Simulation summary

model native oxide of W: a-WO3, 4.1 OH nm⁻², (1-ethyl-1,4-cyclohexadiene)(ethylbenzene)ruthenium adsorbed, 1.46 nm² periodic slab model / transition-state theory on optB88-vdW//r2SCAN+rVV10 (remark: not checked against measurements; an electron probably moves on adsorption; crowded by its periodic images; one patch of a glass that a learned potential made; the adsorbed molecule is an ion) / Ea(molecular desorption, 250 °C) in the Arrhenius rate law 1.34 eV / common logarithm of k_des in s⁻¹ for the molecularly adsorbed species leaving intact at 150 °C 1.9 / common logarithm of k_des in s⁻¹ for the molecularly adsorbed species leaving intact at 250 °C 5.0 / common logarithm of k_des in s⁻¹ for the molecularly adsorbed species leaving intact at 350 °C 7.0 / common logarithm of k_des in s⁻¹ for the molecularly adsorbed species leaving intact at 450 °C 8.5
clean (111) surface of copper, bis(ethylbenzene)molybdenum adsorbed, 1.48 nm² periodic slab model / transition-state theory on optB88-vdW//r2SCAN+rVV10 (remark: not checked against measurements; a structure isn't fully relaxed; crowded by its periodic images; the adsorbed molecule is an ion) / Ea(molecular desorption, 250 °C) in the Arrhenius rate law 1.49 eV / common logarithm of k_des in s⁻¹ for the molecularly adsorbed species leaving intact at 150 °C -0.2 / common logarithm of k_des in s⁻¹ for the molecularly adsorbed species leaving intact at 250 °C 3.3 / common logarithm of k_des in s⁻¹ for the molecularly adsorbed species leaving intact at 350 °C 5.6 / common logarithm of k_des in s⁻¹ for the molecularly adsorbed species leaving intact at 450 °C 7.2
bare TiN(100), bis(ethylcyclopentadienyl)ruthenium adsorbed on a full inhibitor layer of iodoethane (bound by EtI → C2H5* + I*; 1.7 per nm²), 1.78 nm² cell / transition-state theory on optB88-vdW//r2SCAN+rVV10 (remark: not checked against measurements; with estimated vibrations) / Ea(molecular desorption, 250 °C) in the Arrhenius rate law 1.78 eV / common logarithm of k_des in s⁻¹ for the molecularly adsorbed species leaving intact at 150 °C -3.4 / common logarithm of k_des in s⁻¹ for the molecularly adsorbed species leaving intact at 250 °C 0.7 / common logarithm of k_des in s⁻¹ for the molecularly adsorbed species leaving intact at 350 °C 3.4
(-111) facet of monoclinic HfO2 bearing 2.3 terminal and 2.3 bridging hydroxyl (OH) groups per square nanometer, bis(ethylcyclopentadienyl)ruthenium adsorbed, 1.31 nm² periodic slab model / transition-state theory on rev-vdW-DF2//r2SCAN+rVV10 (remark: not checked against measurements) / Ea(molecular desorption, 250 °C) in the Arrhenius rate law 0.76 eV / common logarithm of k_des in s⁻¹ for the molecularly adsorbed species leaving intact at 150 °C 8.7 / common logarithm of k_des in s⁻¹ for the molecularly adsorbed species leaving intact at 250 °C 10.5 / common logarithm of k_des in s⁻¹ for the molecularly adsorbed species leaving intact at 350 °C 11.6 / common logarithm of k_des in s⁻¹ for the molecularly adsorbed species leaving intact at 450 °C 12.4
bare Ru(0001), tricarbonyl(trimethylenemethane)ruthenium adsorbed on a full inhibitor layer of benzoic acid (bound by PhCOOH → C7H5O2* + ½ H2; 1.9 per nm²), less one molecule per cell,, 1.57 nm² cell / transition-state theory on optB88-vdW//r2SCAN+rVV10 (remark: not checked against measurements; with estimated vibrations) / Ea(molecular desorption, 250 °C) in the Arrhenius rate law 3.23 eV / common logarithm of k_des in s⁻¹ for the molecularly adsorbed species leaving intact at 150 °C -20.3 / common logarithm of k_des in s⁻¹ for the molecularly adsorbed species leaving intact at 250 °C -12.9 / common logarithm of k_des in s⁻¹ for the molecularly adsorbed species leaving intact at 350 °C -7.9
OH-terminated amorphous SiO2 (4.1 OH nm⁻²), Mo(CO)6 adsorbed on a full inhibitor layer of octylphosphonic acid (bound by OctPO3H2 + OH* → PC8H18O3* + H2O; 4.1 per nm²), 1.45 nm² periodic slab model / transition-state theory on ωB97M-V//r2SCAN+rVV10 (remark: not checked against measurements; one patch of a glass that a learned potential made; the slab has a lower form; with estimated vibrations) / Ea(molecular desorption, 250 °C) in the Arrhenius rate law 0.44 eV / common logarithm of k_des in s⁻¹ for the molecularly adsorbed species leaving intact at 150 °C 11.1 / common logarithm of k_des in s⁻¹ for the molecularly adsorbed species leaving intact at 250 °C 12.1 / common logarithm of k_des in s⁻¹ for the molecularly adsorbed species leaving intact at 350 °C 12.8
amorphous Al2O3 (7.2 OH per nm²) after chemisorption of Ru(C6H6)(chd) as O-Ru(C6H6)(chd·H)* at O-H* sites, with no ligand released, H2 adsorbed, 1.11 nm² periodic slab model / transition-state theory on rev-vdW-DF2//r2SCAN+rVV10 (remark: not checked against measurements; one patch of a glass that a learned potential made; the slab has a lower form) / Ea(molecular desorption, 250 °C) in the Arrhenius rate law 0.02 eV / common logarithm of k_des in s⁻¹ for the molecularly adsorbed species leaving intact at 150 °C 12.9 / common logarithm of k_des in s⁻¹ for the molecularly adsorbed species leaving intact at 250 °C 12.9 / common logarithm of k_des in s⁻¹ for the molecularly adsorbed species leaving intact at 350 °C 12.9 / common logarithm of k_des in s⁻¹ for the molecularly adsorbed species leaving intact at 450 °C 12.9
clean CoSi2(111) surface with Si-Co-Si trilayer termination, tetrakis(dimethylamido)hafnium adsorbed on a full inhibitor layer of (dimethylamino)trimethylsilane (bound by SiMe3(NMe2) → SiC5H14N* + H*; 2.7 per nm²), less one molecule per cell,, 1.10 nm² periodic slab model / transition-state theory on optB88-vdW//r2SCAN+rVV10 (remark: not checked against measurements; with estimated vibrations) / Ea(molecular desorption, 250 °C) in the Arrhenius rate law 1.41 eV / common logarithm of k_des in s⁻¹ for the molecularly adsorbed species leaving intact at 150 °C 2.2 / common logarithm of k_des in s⁻¹ for the molecularly adsorbed species leaving intact at 250 °C 5.5 / common logarithm of k_des in s⁻¹ for the molecularly adsorbed species leaving intact at 350 °C 7.7
clean (110) surface of tungsten, MoCl5 adsorbed on a full inhibitor layer of (3-aminopropyl)triethoxysilane (bound by APTES → SiC7H18NO2* + C2H5O*; 1.3 per nm²), 1.48 nm² periodic slab model / transition-state theory on r2SCAN+rVV10 (remark: not checked against measurements; the adsorbed precursor is ionized, so this holds only at about one per cell; the reference layer relaxed to a lower form; with estimated vibrations) / Ea(molecular desorption, 400 °C) in the Arrhenius rate law 2.59 eV / log10 of the desorption prefactor of the molecularly adsorbed species in s⁻¹ at 400 °C 16.8 / common logarithm of k_des in s⁻¹ for the molecularly adsorbed species leaving intact at 250 °C -8.1 / common logarithm of k_des in s⁻¹ for the molecularly adsorbed species leaving intact at 400 °C -2.5 / common logarithm of k_des in s⁻¹ for the molecularly adsorbed species leaving intact at 550 °C 1.0
hydroxylated (0001) surface of hexagonal La2O3 with 10.0 OH groups per nm², tetrakis(dimethylamido)hafnium adsorbed on a full inhibitor layer of aniline (bound by aniline + OH* → C6H6N* + H2O; 3.3 per nm²), less one molecule per cell,, 1.20 nm² periodic slab model / transition-state theory on ωB97M-V//r2SCAN+rVV10 (remark: not checked against measurements; the slab has a lower form; the surface has many forms, and lower ones may exist; with estimated vibrations) / Ea(molecular desorption, 250 °C) in the Arrhenius rate law 0.93 eV / common logarithm of k_des in s⁻¹ for the molecularly adsorbed species leaving intact at 150 °C 7.9 / common logarithm of k_des in s⁻¹ for the molecularly adsorbed species leaving intact at 250 °C 10.1 / common logarithm of k_des in s⁻¹ for the molecularly adsorbed species leaving intact at 350 °C 11.5
uncovered WC(0001) terminated by W, bis(cyclopentadienyl)ruthenium adsorbed, 0.88 nm² periodic slab model / transition-state theory on r2SCAN+rVV10 (remark: not checked against measurements; a lower, reacted state exists; the adsorbed molecule has a nearly broken bond) / Ea(molecular desorption, 250 °C) in the Arrhenius rate law 2.46 eV / log10 of the desorption prefactor of the molecularly adsorbed species in s⁻¹ at 250 °C 18.6 / common logarithm of k_des in s⁻¹ for the molecularly adsorbed species leaving intact at 150 °C -10.7 / common logarithm of k_des in s⁻¹ for the molecularly adsorbed species leaving intact at 250 °C -5.1 / common logarithm of k_des in s⁻¹ for the molecularly adsorbed species leaving intact at 350 °C -1.3 / common logarithm of k_des in s⁻¹ for the molecularly adsorbed species leaving intact at 450 °C 1.4
amorphous MoO3 with 4.1 OH per nm² (a model of molybdenum's native oxide), carrying the product of O-H* + MoO2(acac)2 → O-MoO2(acac)* + Hacac, H2 adsorbed, 1.46 nm² cell / transition-state theory on HSE06-D3(BJ)//r2SCAN+rVV10 (remark: not checked against measurements; one patch of a glass that a learned potential made; the precursor's own reaction is doubtful) / Ea(molecular desorption, 250 °C) in the Arrhenius rate law 0.02 eV / common logarithm of k_des in s⁻¹ for the molecularly adsorbed species leaving intact at 150 °C 12.0 / common logarithm of k_des in s⁻¹ for the molecularly adsorbed species leaving intact at 250 °C 12.1 / common logarithm of k_des in s⁻¹ for the molecularly adsorbed species leaving intact at 350 °C 12.1 / common logarithm of k_des in s⁻¹ for the molecularly adsorbed species leaving intact at 450 °C 12.1